1. Eu4PdPt3 [Pmm2]: DFT (r2SCAN) plasma frequency ω<sub>p</sub> 2.22 eV, rms band velocity at the Fermi level 1.93 ×10⁵ m/s, ρλ 34.6 ×10⁻¹⁶ Ω m², ħω_p,min 1.92 eV, maximum plasma frequency 2.62 eV, ρλ along the most favorable axis 25.1 ×10⁻¹⁶ Ω m²
2. Ni<sub>2</sub>ScYSi<sub>4</sub> [#38]: DFT (r2SCAN) plasma frequency ω<sub>p</sub> 4.61 eV, rms band velocity at the Fermi level 6.03 ×10⁵ m/s, ρλ 14.9 ×10⁻¹⁶ Ω m², ħω_p,min 3.87 eV, maximum plasma frequency 4.96 eV, ρλ along the most favorable axis 13.2 ×10⁻¹⁶ Ω m²
3. NiTi<sub>3</sub>O [#63]: DFT (r2SCAN) plasma frequency ω<sub>p</sub> 3.07 eV, rms band velocity at the Fermi level 2.51 ×10⁵ m/s, ρλ 14.1 ×10⁻¹⁶ Ω m², ħω_p,min 2.75 eV, maximum plasma frequency 3.61 eV, ρλ along the most favorable axis 10.9 ×10⁻¹⁶ Ω m²
4. RuSc<sub>2</sub>Si<sub>2</sub> [#12]: DFT (r2SCAN) plasma frequency ω<sub>p</sub> 2.02 eV, rms band velocity at the Fermi level 2.13 ×10⁵ m/s, ρλ 29.8 ×10⁻¹⁶ Ω m², ħω_p,min 1.61 eV, maximum plasma frequency 2.34 eV, ρλ along the most favorable axis 21.4 ×10⁻¹⁶ Ω m²
5. Ga<sub>5</sub>Ag<sub>2</sub>Ba [#71]: DFT (r2SCAN) plasma frequency ω<sub>p</sub> 5.12 eV, rms band velocity at the Fermi level 7.79 ×10⁵ m/s, ρλ 15.5 ×10⁻¹⁶ Ω m², ħω_p,min 4.66 eV, maximum plasma frequency 5.64 eV, ρλ along the most favorable axis 13.2 ×10⁻¹⁶ Ω m²
6. Ru<sub>2</sub>NbTi [#123]: DFT (r2SCAN) plasma frequency ω<sub>p</sub> 4.58 eV, rms band velocity at the Fermi level 4.09 ×10⁵ m/s, ρλ 11.0 ×10⁻¹⁶ Ω m², ħω_p,min 3.81 eV, maximum plasma frequency 4.91 eV, ρλ along the most favorable axis 9.92 ×10⁻¹⁶ Ω m²
7. IrRuAcGe<sub>2</sub> [#119]: DFT (r2SCAN) plasma frequency ω<sub>p</sub> 3.83 eV, rms band velocity at the Fermi level 4.99 ×10⁵ m/s, ρλ 18.6 ×10⁻¹⁶ Ω m², ħω_p,min 3.00 eV, maximum plasma frequency 5.09 eV, ρλ along the most favorable axis 11.6 ×10⁻¹⁶ Ω m²
8. La3Cu2Zn2Si4 [Immm]: DFT (r2SCAN) plasma frequency ω<sub>p</sub> 2.78 eV, rms band velocity at the Fermi level 3.90 ×10⁵ m/s, ρλ 28.2 ×10⁻¹⁶ Ω m², ħω_p,min 2.27 eV, maximum plasma frequency 3.18 eV, ρλ along the most favorable axis 24.0 ×10⁻¹⁶ Ω m²